Simulation summary

Q: What does r2SCAN give for a (001) slab of VScSb (about 13 Å thick (on the ordered crystal's own axes), with Y for the outermost Sc)?
A: The computed energy gap is 0.0 eV.

Task: estimate the WC result for the (010) facet of CdAg2SiS3Se (Cm) (11.7 Å film) (remark: doubtful: it includes the strain energy of another functional's geometry).
Answer: specific surface energy 0.5 J m-2

Task: estimate the LDA result for a (100) slab of GaNi4Pt4 (about 8 Å thick (on the ordered crystal's own axes), with Co for the outermost Ni).
Answer: WF 4.8 eV

Q: What does r2SCAN+SOC give for PdTi2Ge2 (P4/mbm)?
A: The formation enthalpy is -0.6 eV/atom.